crystal	system	theory	remark	result
the reaction CH2CNHCH* → CH2CNHC* + H* on Ru(0001)	-	harmonic transition-state theory on rev-vdW-DF2	this method missed its lab check on barriers	log10 k_fwd (s⁻¹) at 200 °C 9.3; log10 k_fwd (s⁻¹) at 300 °C 10.0; log10 k_fwd (s⁻¹) at 400 °C 10.4; log₁₀(k_−1/s⁻¹), reverse step, per site with θ = 1 for each reacting adsorbate, T = 300 °C 6.8
CH3C(C)O* + O* → CH2C(C)O* + OH* on Mo(321)	-	harmonic transition-state theory on RPBE//rev-vdW-DF2	-	log10 of the forward rate constant in s⁻¹ at 200 °C, per site at unit coverages -1.3; log10 of the forward rate constant in s⁻¹ at 300 °C, per site at unit coverages 1.1; log10 of the forward rate constant in s⁻¹ at 400 °C, per site at unit coverages 2.8; log₁₀(k_−1/s⁻¹), reverse step, per site with θ = 1 for each reacting adsorbate, T = 300 °C 7.3
H-transfer step from adsorbed C2H2 to the Ir(111) surface, C2H2* → CHC* + H*	-	harmonic transition-state theory on rev-vdW-DF2	this method missed its lab check on barriers	log10 k_fwd (s⁻¹) at 200 °C 0.8; log10 k_fwd (s⁻¹) at 300 °C 3.1; log10 k_fwd (s⁻¹) at 400 °C 4.7; log₁₀(k_−1/s⁻¹), reverse step, per site with θ = 1 for each reacting adsorbate, T = 300 °C 6.4; log10 of the probability of reaction per surface impingement from the gas at 300 °C 0.0
N2H4* → NH2NH* + H* on Rh(111) precovered with 7.9 NH/nm²	in-plane cell area 1.01 nm²	harmonic transition-state theory on RPBE//rev-vdW-DF2	the layer rearranges into a higher form than its reference, and a lower one may exist; the reactant is unbound in this method, so this means little	log10 k_fwd (s⁻¹) at 200 °C 0.8; log10 k_fwd (s⁻¹) at 300 °C 3.0; log10 k_fwd (s⁻¹) at 400 °C 4.5